Calculated properties

formula; space group; case; functional; remark; result
Al2O3 on GaN(0001); -; "N atom (bonded to 1 N at 1.52 Å and 3 Ga at 2.02 to 2.10 Å; 1.6 Å from the defect's centre; 6.4 Å into the GaN from the interface at the N face (000-1) of GaN) at a Ga vacancy (charge +3; 6.1 Å into the GaN from the interface at the Ga face (0001) of GaN) in a stack"; HSE; "one small model of the interface; the glass has partly ordered; atoms move off their sites"; ground-state IAO charge of N -0.55 e
amorphous In-Ga-Zn oxide (In:Ga:Zn = 1:3:6); -; "O atom (neighbours Ga at 1.86 Å (which has 4 O), Ga at 1.89 Å (4 O), In at 2.17 Å (7 O); 3.36 Å from the defect) at an O vacancy (charge +2; the missing O was bonded to 1 Ga and 2 Zn; nearest metals Zn at 2.3 Å, Zn at 2.4 Å, Zn at 2.9 Å, Ga at 3.0 Å and Ga at 3.1 Å)"; LAK with a full core hole on r2SCAN geometries; "such values missed their lab check; a learned potential made the glass; includes a lasting rearrangement of the glass"; "O K-edge XAS onset shift vs. the same atom in the defect-free structure 0.25 eV; shift in the center of gravity of the O K-edge absorption relative to the same atom without the defect -0.30 eV"
P diffusion along the coincidence interface of Rh(111) with N-terminated TiN(111); -; matched at 16:13 surface cells, rotated by 13.9°, TiN strained by -0.4% and -0.4%; RPBE; "the same calculation in r2SCAN missed its lab check; an idealized interface"; "energy barrier for migration along [1̄01] of the pair formed by P on a Rh site and a Rh vacancy 1.19 eV; energy barrier for migration along [12̄1] of the pair formed by P on a Rh site and a Rh vacancy 1.19 eV"
clean (001) face of ZrO₂ in the monoclinic phase; -; etch step Cl2(g) → Cl (on 1 O and 2 Zr) + Cl (on 1 Zr) (Cl2 breaking its Cl-Cl bond), 1.07 nm² cell; HSE06-D3(BJ)//r2SCAN+rVV10; "the molecule's bond ends only stretched, and its full parting wasn't followed; the surface is metastable, as it has a lower form"; theoretical band gap of the thin slab with adsorbed products, including surface states 4.48 eV
Si; -; complex formed by a platinum substitutional and an aluminum substitutional (Pt_Si–Al_Si), in its lowest form at each charge; DD-r2SCAN; -; "lowest principal elastic dipole moment at charge 0 (positive sign: defect expands the lattice) -2.1 eV; second-largest principal component of the elastic dipole tensor for charge state 0 (positive if the defect expands the lattice) -0.1 eV; largest principal value of the elastic dipole tensor in charge state 0 (positive for lattice expansion) 8.1 eV"
MoO₂Br₂ adsorbed on B-precovered Mo(321) with 16.2 B atoms per nm²; -; 1.11 nm² cell; optB88-vdW//rev-vdW-DF2; "the same calculation in rev-vdW-DF2 missed its lab check on clean surfaces; it may split as it lands; the search may have missed a lower arrangement of the layer"; binding energy to the surface (negative if bound) -3.51 eV
CH₃CH₂OH* → CH₂CH₂OH* + H* on Rh(111) at a MeCp precoverage of 1.9 nm⁻²; -; 1.57 nm² cell; r2SCAN+rVV10//rev-vdW-DF2; "the same calculation in rev-vdW-DF2 missed its lab check on clean surfaces' barriers; any barrier to entering the layer is left out; the slab's lower magnetic state isn't used"; transition-state level on the energy profile, with the gas-phase reactant as zero -0.11 eV
NNb; P6̄m2, no. 187; rhodium interstitial (Rhᵢ); r²SCAN; -; "partial charge on rhodium from Bader analysis -0.53 e; local magnetic moment on Rh 0 μB; relaxation volume 22.8 Å³; d_min(Rh-N) 1.93 Å; d_min(Rh-Nb) 2.31 Å"
molybdenite (MoS₂); P6₃/mmc, no. 194; complex formed by a carbon-for-sulfur substitution and a carbon-for-sulfur substitution (C_S–C_S), 2H polytype, at the measured lattice, charge 0, D3h symmetry, local vibrational mode: the 2nd highest of 5, shared by the defect's C and C, 2-fold degenerate; HSE; -; harmonic wavenumber 708 1/cm
fluorinated m-HfO₂(1̄11) (18.3 F nm⁻²) after 4.6 nm⁻² O → 2 F exchanges; -; one impact of a neutral 50 eV Ar atom, incident along the normal, aimed at a point 0.1 Å from the highest Hf atom, on a line that passes 1.35 Å from F 1.2 Å above the top and 1.67 Å from F 1.0 Å above the top, slab at 0 K, depths below the host's highest atom, negative above it; r2SCAN molecular dynamics; one trajectory, not a mean; "projectile depth at 28.7 fs -1.56 Å; projectile depth at 36 fs -2.17 Å; projectile depth at 43.1 fs -2.77 Å; projectile depth at 50.1 fs -3.37 Å"
reduced-density amorphous InGaZnO₄ (ρ = 4.75 g cm⁻³); -; "In atom (bonded to 6 O; 3.64 Å from the defect) at interstitial H (charge +1; as a hydroxyl; nearest metals Ga at 2.4 Å, Zn at 2.6 Å, In at 2.7 Å, Ga at 3.2 Å and Zn at 3.3 Å)"; r²SCAN; "such values missed their lab check, which had only other elements; a learned potential made the glass; includes a lasting rearrangement of the glass"; "¹¹⁵In NQCC (C_Q) -192 MHz; quadrupolar asymmetry 0.43"
single ruthenium adatom supported on monolayer PtS₂ in the 1T phase; -; -; GGA-PBEsol; "the same calculation in r2SCAN+rVV10 missed its lab check on barriers; the adatom is metastable, as it's lower once it enters or rearranges the surface; it may sink or react before it hops; assumes that the spin changes freely along the path; functionals disagree on its spin"; hopping diffusion barrier E_hop along the lowest-barrier direction 0.794 eV
C in place of Si at the coincidence-lattice heterointerface of C54 TiSi₂(001) and N-terminated wurtzite AlN(0001̄); -; substituting on the most compressed Si site, one solute atom per 0.79 nm², matched at 4:9 surface cells, rotated by 0.1°, AlN strained by 2.5% and 1.9%, with a the shortest axis and c the longest; r²SCAN; "not checked against measurements; an idealized interface, with no sites tried inside the AlN; a lower, rearranged form isn't counted"; segregation energy from its most stable form, off the lattice sites beside an empty Si site, in bulk TiSi2 (negative if bound) -0.78 eV
an O vacancy with added NH near the interface of orthorhombic HfO2(100) on amorphous SiO2; -; 0.3 Å into the orthorhombic HfO2 from interface 1; HSE; "one site in one model; includes a wider rearrangement of the stack; not checked against measurements"; BE relative to a free NH radical (positive = bound), charge state +1 initial and final 4.52 eV
vacancy-compensated Sc-doped Pca2₁ HfO₂, Sc on 12.5% of cation sites and vacancies on 3.12% of O sites; -; (001) film at 0% biaxial strain, one quasi-random Hf28Sc4O62 cell, lowest unconstrained path found for polarization reversal in 32 formula units; r2SCAN+rVV10; "not checked against measurements; the path passes a structure below both polar states"; ferroelectric switching barrier 26.7 meV per formula unit
single Cl atom on free-standing 1H-MoS₂ (monolayer), two S vacancies, one per face, at the shortest possible distance; -; at the transition state for passing through; r2SCAN+rVV10; bonds of the sheet break open; "total spin magnetic moment 1 μB; max. antiparallel local moment (PAW sphere, absolute value) 0.78 μB; magnitude of the largest atomic moment in its PAW sphere 0.82 μB"
the reaction Sc(Me-amd)Cp2* → ScCp2* + Me-amd* on Sc/Si-terminated ScSi(010) (axes c < a < b); -; Me-amd: N,N'-dimethylacetamidinate; harmonic transition-state theory on optB88-vdW//rev-vdW-DF2; the same calculation in rev-vdW-DF2 missed its lab check on barriers; "common logarithm of the rate constant of the back reaction in s⁻¹ per site, at 300 °C and unit coverages 3.5; log10 of the reactive sticking coefficient at 300 °C 0.0"
O vacancy adjacent to the Ge(001)/GeO₂ interface in model 2; -; 1.5 Å into the Ge from interface 1, total charge 0, reaction: Ge-Ge + H2 → Ge-H + H-Ge; r²SCAN; "one path at one site in one model; the products have a lower arrangement; only H's modes are counted; not checked against measurements"; "ΔZPE of the forward barrier for H -0.012 eV; zero-point energy correction to the forward activation energy, with deuterium -0.009 eV; zero-point energy correction to the reverse barrier for hydrogen -0.078 eV; ZPVE correction to the reverse reaction barrier with D -0.055 eV; zero-point energy contribution to ΔE of reaction, with hydrogen 0.065 eV; ΔZPE of reaction for D 0.046 eV"
Pt; Fm-3m; P trapped at a vacancy, P next to 8 Pt, including the vacancy's formation, P taken from P2 gas; r²SCAN; "not checked against measurements; run without spin, though r2SCAN would give the crystal moments"; "solution energy without ZPE correction -0.95 eV; zero-point-corrected energy of solution ΔE_sol -0.93 eV"
amorphous In-Ga-Zn oxide (In:Ga:Zn = 1:3:2); -; "Ga atom (bonded to 4 O; 3.78 Å from the defect) at interstitial H (charge -1; as H on metal; nearest metals Zn at 1.6 Å, Ga at 1.9 Å, Ga at 2.7 Å, Zn at 2.7 Å and Zn at 3.6 Å)"; r²SCAN; "not checked against measurements; a learned potential made the glass; usually not the lowest form at this charge; without the cell's charged background, about 0.2 eV higher per unit of positive charge; with the core hole its sign may differ"; "Ga 1s binding energy shift without final-state effects, relative to the Ga average in the defect-free film -0.31 eV; initial-state Ga 1s core-level shift (CLS) from the same atom's binding energy in the pristine structure -0.07 eV"
ordered Hf₀.₅Zr₀.₅O₂; Pc, no. 7; complex formed by an yttrium-for-zirconium substitution and an yttrium-for-zirconium substitution (Y_Zr–Y_Zr), polar orthorhombic phase, Hf and Zr in alternate (001) planes, charge -1, spin 1/2, about C1 symmetry, nucleus: Y with 7 O at 2.16 to 2.35 Å, part of the defect, 4.43 Å from the atom with the most spin; r2SCAN on HSE06 geometries; this charge is never the stable one; net spin within the atom's Voronoi cell 0.000 electrons
non-crystalline In–Ga–Zn oxide with [In]:[Ga]:[Zn] = 2:1:3; -; "H atom (neighbours Zn at 1.66 Å (which has 3 O), Zn at 1.78 Å (4 O), Zn at 1.86 Å (4 O); nearest O at 2.61 and 2.64 Å) at interstitial H (charge -1; as H on metal; nearest metals Zn at 1.7 Å, Zn at 1.8 Å, Zn at 1.9 Å, Ga at 3.5 Å and In at 3.5 Å)"; r²SCAN; "such values missed their lab check, which had only other elements; a learned potential made the glass; usually not the lowest form at this charge; includes a lasting rearrangement of the glass"; "electric quadrupole coupling constant C_Q of the ²H nucleus -0.047 MHz; quadrupolar asymmetry 0.84"
WOCl₄* → WCl₄* + O* on tetragonal WSi₂(112), Si-terminated, 3.2 N(CH₃)₂ nm⁻² precoverage; -; 1.24 nm² cell; r2SCAN+rVV10//rev-vdW-DF2; "the same calculation in rev-vdW-DF2 missed its lab check on clean surfaces' barriers; the barrier may be far too high, as the path may not begin at the reactant's lowest pose; the surface itself rearranges; the path may rise further; any barrier to entering the layer is left out; only an estimate, as no saddle converged"; transition-state level on the energy profile, with the gas-phase reactant as zero -0.95 eV
vapor-phase ligand metathesis of Pt(CH₃)Cl(CO)₂ with Al(CH₃)₃ giving Pt(CH₃)₂(CO)₂ and Al(CH₃)₂Cl; -; -; PW6B95-D3(BJ)//ωB97X-D3(BJ); not checked against measurements; ΔrH(298 K) -71.2 kJ/mol
clean wurtzite ZnO(101̄0); -; "O atom (in C4H10AlO; bonded to C and Al, and to Zn of the surface) of the adsorbed product of the step AlMe2(OiPr) → AlMe(OiPr)* + Me*, coverage 0.75 per nm²"; HSE06 ΔSCF on r2SCAN+rVV10 geometries; "not checked against measurements; the product may have lower forms"; ΔEB(O 1s) relative to gas-phase Al(CH3)2(OiPr) (O bonded to C and Al) 0.05 eV
4H-CSi; -; complex formed by a nitrogen interstitial and a chlorine-for-carbon substitution (Nᵢ–Cl_C), 4H polytype, charge -1, spin 1/2, on the hexagonal site of C, about Cs symmetry, nucleus: Si with 3 C at 1.90 Å, 1 Cl at 1.94 Å and 3 Si at 2.51 Å, with the most spin; DD-PBE0 on HSE06 geometries; the isotropic part lacks core polarization; "Fermi-contact hyperfine coupling a for silicon-29 -362 MHz; ²⁹Si anisotropic hyperfine parameter b (with A∥ = a + 2b) -27.7 MHz"
Al₂Sc; Fd3̄m, no. 227; complex formed by a scandium vacancy and a carbon interstitial (V_Sc–Cᵢ); RPBE; "not checked against measurements; a host atom left its site as it relaxed; only metastable, as the same atoms are lower as a pair"; "ΔEf relative to the most stable C site (Al-rich limit set by E_f = 0 for a native defect) 0.92 eV; ΔEf relative to the most stable C site (Sc-rich limit set by E_f = 0 for a native defect) 2.77 eV; formation energy relative to the most stable C site, at the midpoint of the chemical potential range 1.85 eV"
Si₂Zr; Cmcm, no. 63; cobalt-for-zirconium substitution (Co_Zr); r²SCAN; not checked against measurements; defect formation energy of dissolved Co, chemical potentials fixed by bulk Co and bulk Zr 3.20 eV
anatase TiO₂ (I41/amd) with Cl at 1.56% of the O positions and a dopant density of 9.1 × 10²⁰ /cm³; -; periodic array of neutral dopants, at the undoped r2SCAN lattice, site symmetry m, no spin-orbit coupling; LAK on r2SCAN geometries; "not checked against measurements; another form is close in energy, and other methods may prefer it"; "doping-induced shift of the lowest sublevel of the split valence band edge -0.098 eV; Bloch spectral weight of the lowest level of the split VBM 22 %; Ev(doped) − Ev(undoped) for the second-lowest sublevel of the split edge -0.026 eV; spectral weight of the second-lowest VBM-derived level 65 %"
dissociation of adsorbed SiBrN(CH₃)₂ into adsorbed SiN(CH₃)₂ and adsorbed Br on the Si-terminated (021) surface of C49-TiSi₂ (indexed with a < c < b); -; -; rev-vdW-DF2; this method missed its lab check; activation barrier relative to the adsorbed reactant 0.48 eV
interstitial O in non-crystalline Ga-Zn oxide of metal ratio Ga:Zn = 5:1; -; at a site where it rests at charge 0 as a peroxide ion, with O bonded to Ga at 1.98 Å, Zn at 2.02 Å, and O bonded to Ga at 1.89 Å, Zn at 2.06 Å; DD-PBE0; "a learned potential made the glass; not checked against measurements, and a related check on crystals missed; one site in one model; includes a lasting rearrangement of the glass"; "charge-state transition level (−2/0) under the CBM 2.11 eV; charge-state transition level (−2/0) referenced to the VBM 2.60 eV"
clean GaAs (110); -; reaction N (adatom) + As (top layer) → N (top layer) + As (adatom) (incorporation of an adatom), 1.35 nm² cell; r2SCAN+rVV10; -; Bader atomic charge of the N adatom -1.15 e